compound  case  theory  remark  ΔG‡ at 80 °C (maximum rise in G from the reactants or any prior minimum) [kJ mol⁻¹]  log10 k (Eyring, per bond, k in s⁻¹, 80 °C, 1 M etchant)
reaction of H2O2 with Al(OH)F(H2O)–OAl(OH)2(H2O) (model compound for Al2O3) in water that cleaves the Al–O linkage but not the reagent's O–O bond  3 extra explicit H2O, [etchant] = 1 M, incoming ligand coordinates to the metal first  ωB97M-V/SMD//B3LYP-D4  this method missed its lab check; the change with temperature is unreliable; the metal has fewer neighbors than in many solids, so may react far more easily than its film; the metal may hold too few waters; ωB97M-V's barriers on metals are below measured ones; forms with a further bridge, which can be much lower, were left out  51.8  5.2
aqueous cleavage of the Si-O bond of Si(OH)3-OB(OH)2 (a cluster model of borosilicate glass) by HO2⁻ (keeping its O-O bond)  microsolvated by 3 extra waters, 1 mol/L etchant, associative route  ωB97M-V/SMD//B3LYP-D4  this method missed its lab check; the change with temperature is unreliable  51.5  5.2